First-principles data

crystal & symmetry & functional & result \\
\hline
TiC/HfO2 (1.8 nm)/SiO2 (0.4 nm) stack with 1 Al in the cap plane, 1 N in the O plane and 4 Hf in the contact plane & - & VASP (PBE) & Vth -0.233 V; channel carrier density ns 20.4 10¹²/cm²; metal gate EWF 3.96 eV \\
(401) Li8HgCd3Cl16 surface & Pmmm & r2SCAN+rVV10 & semilocal electron affinity χ = E_vac − EC 3.59 eV; semilocal ionisation potential IP = E_vac − EV 7.07 eV \\